First-principles data

Task: estimate the r2SCAN+rVV10 result for the (100) face of niobium.
Answer: d-band centre of top-layer Nb with respect to E_F 0.66 eV